Simulation summary

With HSE06, we obtain for a neutral O vacancy (site 1 of 4) in Cu2ZnO4 (R3m) (28-atom cell, from the pure elements) (remark: doubtful: it includes the strain energy of another functional's geometry) an E_f of -1.89 eV.